Calculated properties

compound	system	functional	remark	result
amorphous SiO2 with 4.1 OH per nm²	reaction O-H* + HfCl4 → O-HfCl3* + HCl at a full inhibitor layer of bis(dimethylamino)dimethylsilane (bound by SiMe2(NMe2)2 + H* → SiC4H12N* + C2H7N; 2.1 per nm²), less one molecule per cell,, 1.45 nm² cell	r2SCAN+rVV10	not checked against measurements; one patch of a glass that a learned potential made; the reference layer relaxed to a lower form; the slab has a lower form	energy of the separated products relative to the separated reactants -0.53 eV
dissociation step *MoO2(C2H5)F → *MoO2F + *C2H5 on the (110) facet of Mo	-	RPBE//rev-vdW-DF2	this method puts whole depositions too far uphill	ΔrE for separately adsorbed species -0.46 eV